Calculations on OTe4Zn5 [I-4] with r2SCAN yield a calculated energy band gap of 1.02 eV.
Calculations on NTaV [P4/nmm] with LDA yield a calculated energy band gap of 0.00 eV.
With LDA, we obtain for Al2IrMg4Pt [P-6m2] (+2% (0001) biaxial strain) a calculated energy band gap of 0.00 eV.
With r2SCAN, we obtain for NNiV3 [Pm-3m] a calculated energy band gap of 0.00 eV.
With r2SCAN, we obtain for Au6InSr2 [Fm-3m] a calculated energy band gap of 0.00 eV.
Calculations on CuAg2N [C2/m] with HSE06 yield a calculated energy band gap of 0.00 eV.
With BLYP+D3, we obtain for GeK2MgS4 [I-42m] a calculated energy band gap of 2.48 eV.
With Hartree-Fock, we obtain for SnBr2 (stannous bromide) [P-3m1] a calculated energy band gap of 8.05 eV. Measurements on SnBr2 (Pnma) find a band gap of 3.4 eV.
With r²SCAN+rVV10, we obtain for CuSn3O4 [P4mm] (-1% biaxial strain in the (001) plane) a calculated energy band gap of 0.00 eV.
With HSE03, we obtain for ordered Sn0.5Si0.5O2 [Cc] a calculated energy band gap of 4.59 eV.
Calculations on ScWN3 [R3c] (on the lattice of YWN3) with DD-RSH-CAM yield a calculated energy band gap of 2.19 eV.
With r2SCAN, we obtain for Ga4Ta3 [Immm] a calculated energy band gap of 0.00 eV.